Calculated properties

We ran r²SCAN+rVV10 on monoclinic NH$_{4}$Sn(C$_{2}$O$_{4}$)F [P2$_{1}$/c] and found that its formation energy per atom is -1.13 eV/atom. When monoclinic BNiPd [P2$_{1}$/m] is calculated with r²SCAN, the hyperbolic bandwidth is 0.00 eV and the mean interband ε″ (800–2500 nm) is 32. We ran r²SCAN on MgTi2Fe8Ga [R3m] and found that its Ga 4p PDOS per atom integrated over occupied states is 2.7 and its centre of gravity of the occupied Ga 4p states with respect to the Fermi energy is -3.62 eV. When monoclinic Br$_{6}$GaIn$_{3}$Na$_{2}$ [C2/m] is calculated with r²SCAN+rVV10, the Ga quadrupolar coupling constant C$_{Q}$ (absolute value) is 7.21 MHz and the highest Ga NQR frequency is 3.61 MHz. When monoclinic GeNaO$_{5}$Tc [C2/c] is calculated with HSE06, the calculated E$_{g}$^dir is 1.06 eV. When monoclinic Mo$_{7}$O$_{22}$Tl$_{2}$ [C2/c] is calculated with HSE06, the calculated band gap is 3.73 eV. When rhombohedral CaScTe$_{2}$ [R$\bar{3}$m] is calculated with r²SCAN+rVV10, the interband imaginary permittivity ε″ at 0.5 eV is 1.1, the interband imaginary permittivity ε″ at 0.75 eV is 0.88, the interband imaginary permittivity ε″ at 1 eV is 3.3, the interband imaginary permittivity ε″ at 1.25 eV is 5.5, the interband imaginary permittivity ε″ at 1.5 eV is 3.2 and the interband imaginary permittivity ε″ at 2 eV is 2.2. We ran r²SCAN on NaAtO2F2 [Cmcm] and found that its electron effective mass m* is 1.30 m_e. When rhombohedral Ga$_{2}$MgO$_{6}$Ti [R3] is calculated with r²SCAN shifted to the HSE06 gap, the threshold energy for direct absorption of 1 per micrometer is 5.21 eV, the calculated absorption threshold measured from the band-gap energy is 0.11 eV, the threshold energy for direct absorption of 10 per micrometer is 5.29 eV, the direct absorption coefficient at 589 nm is 0.00 per μm and the ideal solar conversion efficiency of a 0.5 micron thick PV cell without phonon-assisted absorption is 0.0 %. When tetragonal BiCaF$_{2}$Sr [I4mm] is calculated with r²SCAN, the density of states at the Fermi level is 0.13 per eV per atom. When cubic BaCu$_{3}$O$_{12}$Ti$_{4}$ [Im$\bar{3}$] is calculated with r²SCAN+U, the mean atomic volume is 10.5 Å^3/atom. When La2U2Se9 [Pmma] is calculated with r²SCAN+rVV10, the volume magnetization μ$_{0M}$ is 0.15 T and the spin polarization P at the Fermi energy is 58 %.